{"compound": "amorphous Ge30Se48Te22", "method": "r2SCAN with HSE06's shift", "remark": "a learned potential made the glass", "n (λ = 1550 nm)": 2.882}
{"compound": "a-Ge–Si–Sb–Te (35 at.% Ge, 20 at.% Si, 15 at.% Sb and 30 at.% Te)", "method": "r2SCAN with HSE06's shift", "remark": "a learned potential made the glass", "n (λ = 1550 nm)": 4.694}
{"compound": "a-Ge–Si–Te–Se (33 at.% Ge, 17 at.% Si, 20 at.% Te and 30 at.% Se)", "method": "r2SCAN with HSE06's shift", "remark": "a learned potential made the glass", "n (λ = 1550 nm)": 3.373}
{"compound": "a-In–Ge–Te–Se (16 at.% In, 38 at.% Ge, 34 at.% Te and 12 at.% Se)", "method": "r2SCAN with HSE06's shift", "remark": "a learned potential made the glass", "n (λ = 1550 nm)": 4.527}
{"compound": "a-As–Te–S (13 at.% As, 56 at.% Te and 31 at.% S)", "method": "r2SCAN with HSE06's shift", "remark": "a learned potential made the glass", "n (λ = 1550 nm)": 4.191}
{"compound": "amorphous Si27Ag14S59", "method": "r2SCAN with HSE06's shift", "remark": "a learned potential made the glass", "n (λ = 1550 nm)": 2.166}
{"compound": "amorphous Si31Te69", "method": "r2SCAN with HSE06's shift", "remark": "a learned potential made the glass", "n (λ = 1550 nm)": 2.976}
{"compound": "a-Si–Sb–Te–S (7 at.% Si, 60 at.% Sb, 17 at.% Te and 16 at.% S)", "method": "r2SCAN with HSE06's shift", "remark": "a learned potential made the glass", "n (λ = 1550 nm)": 5.005}
{"compound": "amorphous Sb40Se38S22", "method": "r2SCAN with HSE06's shift", "remark": "a learned potential made the glass", "n (λ = 1550 nm)": 3.070}
{"compound": "a-Si–Te (28 at.% Si and 72 at.% Te)", "method": "r2SCAN with HSE06's shift", "remark": "a learned potential made the glass", "n (λ = 1550 nm)": 2.948}
{"compound": "a-Ge–As–Te–S (7 at.% Ge, 7 at.% As, 43 at.% Te and 43 at.% S)", "method": "r2SCAN with HSE06's shift", "remark": "a learned potential made the glass", "n (λ = 1550 nm)": 3.400}
{"compound": "amorphous Si17Te50S33", "method": "r2SCAN with HSE06's shift", "remark": "a learned potential made the glass", "n (λ = 1550 nm)": 3.379}
{"compound": "a-Ge–Sb–Se (35 at.% Ge, 15 at.% Sb and 50 at.% Se)", "method": "r2SCAN with HSE06's shift", "remark": "a learned potential made the glass", "n (λ = 1550 nm)": 3.836}
{"compound": "a-Ge–Te–Se (5 at.% Ge, 69 at.% Te and 26 at.% Se)", "method": "r2SCAN with HSE06's shift", "remark": "a learned potential made the glass", "n (λ = 1550 nm)": 4.457}
{"compound": "a-Ge–Si–Te–Se (8 at.% Ge, 14 at.% Si, 42 at.% Te and 36 at.% Se)", "method": "r2SCAN with HSE06's shift", "remark": "a learned potential made the glass", "n (λ = 1550 nm)": 2.980}
{"compound": "amorphous indium-germanium-antimony-selenium (20 at.% In, 20 at.% Ge, 30 at.% Sb and 30 at.% Se)", "method": "r2SCAN with HSE06's shift", "remark": "a learned potential made the glass", "n (λ = 1550 nm)": 4.958}
{"compound": "amorphous Ge43Si8S25Se24", "method": "r2SCAN with HSE06's shift", "remark": "a learned potential made the glass", "n (λ = 1550 nm)": 3.300}
{"compound": "amorphous Ge16As5Te40Se39", "method": "r2SCAN with HSE06's shift", "remark": "a learned potential made the glass", "n (λ = 1550 nm)": 3.292}
{"compound": "a-As–Sb–Se (27 at.% As, 20 at.% Sb and 53 at.% Se)", "method": "r2SCAN with HSE06's shift", "remark": "a learned potential made the glass", "n (λ = 1550 nm)": 3.202}
{"compound": "a-Sn–Ge–As–Se (6 at.% Sn, 15 at.% Ge, 13 at.% As and 66 at.% Se)", "method": "r2SCAN with HSE06's shift", "remark": "a learned potential made the glass", "n (λ = 1550 nm)": 2.582}
{"compound": "amorphous Sb5Te72Se23", "method": "r2SCAN with HSE06's shift", "remark": "a learned potential made the glass", "n (λ = 1550 nm)": 4.731}
{"compound": "a-Ge–As–Te–S (20 at.% Ge, 48 at.% As, 17 at.% Te and 15 at.% S)", "method": "r2SCAN with HSE06's shift", "remark": "a learned potential made the glass", "n (λ = 1550 nm)": 3.878}
{"compound": "a-Ge–Te–Se (5 at.% Ge, 79 at.% Te and 16 at.% Se)", "method": "r2SCAN with HSE06's shift", "remark": "a learned potential made the glass", "n (λ = 1550 nm)": 4.490}
{"compound": "a-In–As–Te (20 at.% In, 12 at.% As and 68 at.% Te)", "method": "r2SCAN with HSE06's shift", "remark": "a learned potential made the glass", "n (λ = 1550 nm)": 4.104}
{"compound": "a-Ag–Ge–Sb–Se (5 at.% Ag, 13 at.% Ge, 21 at.% Sb and 61 at.% Se)", "method": "r2SCAN with HSE06's shift", "remark": "a learned potential made the glass", "n (λ = 1550 nm)": 3.070}
{"compound": "a-P–Se–S (5 at.% P, 10 at.% Se and 85 at.% S)", "method": "r2SCAN with HSE06's shift", "remark": "a learned potential made the glass", "n (λ = 1550 nm)": 2.130}
{"compound": "a-Ge–Te–S (5 at.% Ge, 47 at.% Te and 48 at.% S)", "method": "r2SCAN with HSE06's shift", "remark": "a learned potential made the glass", "n (λ = 1550 nm)": 3.714}
{"compound": "amorphous As50Ge20Te30", "method": "r2SCAN with HSE06's shift", "remark": "a learned potential made the glass", "n (λ = 1550 nm)": 4.332}
{"compound": "amorphous As13Se41S31Te15", "method": "r2SCAN with HSE06's shift", "remark": "a learned potential made the glass", "n (λ = 1550 nm)": 2.911}
{"compound": "a-Ge–Se–S (5 at.% Ge, 35 at.% Se and 60 at.% S)", "method": "r2SCAN with HSE06's shift", "remark": "a learned potential made the glass", "n (λ = 1550 nm)": 2.228}
{"compound": "a-Ge–Se (23 at.% Ge and 77 at.% Se)", "method": "r2SCAN with HSE06's shift", "remark": "a learned potential made the glass", "n (λ = 1550 nm)": 2.490}
{"compound": "amorphous Ge20Sb10Se70", "method": "r2SCAN with HSE06's shift", "remark": "a learned potential made the glass", "n (λ = 1550 nm)": 2.652}